Simulation summary

With HSE06, we obtain for hexagonal Ti3Pd2PtIn3 (P-62m) (+1.2% strain applied along the [0001] axis) a DOS within ~0.2 eV of E_F of 0.278 states/eV per atom, a spin polarization around the Fermi energy of 3.29 %, a maximum spin magnetic moment on a single atom of 0.730 μB, a strain energy of 1.026 meV/atom and a stress along the uniaxial loading direction (positive for tension) of 1.535 GPa. Calculations on tetragonal Sc3TiPd4 (I4/mmm) (-1% biaxial strain parallel to (001)) with PBEsol yield a DOS within ~0.2 eV of E_F of 0.939 states/eV per atom, a strain energy of 1.430 meV/atom and an average in-plane normal stress (+ tensile, − compressive) of -1.137 GPa. With LDA, we obtain for cubic molybdenum trichloride (MoCl3) (Pm-3m) (remark: doubtful: a missing or small moment may come from starting with too little spin, or none) a DOS within ~0.2 eV of E_F of 1.199 states/eV per atom and a Fermi velocity averaged over the Fermi surface of 4.047 10⁵ m/s. With vdW-DF, we obtain for monoclinic MgCd3Se4 (C2/m) (+3% strain applied along the [100] axis) a DOS within ~0.2 eV of E_F of 0.075 states/eV per atom. With r2SCAN, we obtain for monoclinic AuAgCl5 (C2/m) (remark: doubtful: the cells may differ in a second way, such as a distortion that only some of them made, so their differences needn't come from the stated change) a DOS within ~0.2 eV of E_F of 0.143 states/eV per atom. With PBEsol, we obtain for orthorhombic Co2Cu4AgTi (Pmm2) a DOS within ~0.2 eV of E_F of 0.662 states/eV per atom, a spin polarization around the Fermi energy of -39.36 % and a maximum spin magnetic moment on a single atom of 1.154 μB. Calculations on monoclinic TiMoReSe6 (Cm) (-3.6% biaxial strain in (010), no Poisson relaxation) with vdW-DF3-opt1 yield a DOS within ~0.2 eV of E_F of 0.269 states/eV per atom. With HISS, we obtain for trigonal InBN2 (P-3m1) a DOS within ~0.2 eV of E_F of 0.168 states/eV per atom.